Simulation summary

* U5As2S3 (R-3m): DFT (r2SCAN) formation energy per atom -1.52 eV/atom
* Cs2KP (P63/mmc, no. 194): r2SCAN+rVV10 formation energy per atom -0.36 eV/atom